Computed values

We ran DFT (r2SCAN) on the Σ29 (730)[001] symmetric tilt grain boundary in bcc Ta and found that its maximum interstitial hole radius (hole center to nearest nucleus) is 2.29 angstrom.
When the Σ21 (4-21)[11-2] symmetric tilt grain boundary in fcc Rh is calculated with DFT (r2SCAN), the maximum interstitial hole radius (hole center to nearest nucleus) is 2.19 angstrom.
When the Σ5 (430)/(100)[001] asymmetric tilt grain boundary in diamond-cubic C is calculated with DFT (r2SCAN), the maximum interstitial hole radius (hole center to nearest nucleus) is 1.67 angstrom.
When hcp Ti (112̄2)[11̄00] symmetric tilt grain boundary is calculated with DFT (r2SCAN) (remark: r2SCAN puts another bulk phase lower; may depend on the cell's size; the boundary is a wide layer), the maximum interstitial hole radius (hole center to nearest nucleus) is 2.05 angstrom.